formula  system  theory  remark  Eth (thermochemical, 0 K) [eV]
gas-phase ion-pair formation e⁻ + TiCl3(dmp) → TiCl2(dmp)⁺ + Cl⁻ + e⁻  dmp: 3-dimethylaminopropyl  ωB97M-V//ωB97X-D3(BJ)  not checked against measurements  6.54
gas-phase ion-pair formation e⁻ + YEt2(NH2) → YEt2⁺ + NH2⁻ + e⁻  -  ωB97M-V//ωB97X-D3(BJ)  not checked against measurements  8.75